Calculated properties

cristobalite-like GeSe2 (space group No. 122), iodine atom occupying a selenium lattice site; HSE; distance from the I atom to its nearest neighbour, Ge (charge +1): 2.67 Å; displacement of the I atom from the lattice site (charge +1): 0.05 Å; distance from the I atom to its nearest neighbour, Ge (charge -1): 2.50 Å; displacement of the I atom from the lattice site (charge -1): 0.16 Å
Ge4Se3S (space group No. 2), iodine atom occupying a selenium lattice site, alloy with ordered site occupancy, 2i crystallographic site with 3 adjacent germanium atoms, 2.57 Å away on average; DD-RSH-CAM; distance from the I atom to its nearest neighbour, Ge (charge +1): 2.84 Å; displacement of the I atom from the lattice site (charge +1): 0.02 Å; distance from the I atom to its nearest neighbour, Ge (charge -1): 2.96 Å; displacement of the I atom from the lattice site (charge -1): 0.11 Å
diamond-cubic Ge (space group No. 227), iodine on a lattice site; DD-RSH-CAM; distance from the I atom to its nearest neighbour, Ge (charge -1): 2.71 Å; displacement of the I atom from the lattice site (charge -1): 1.06 Å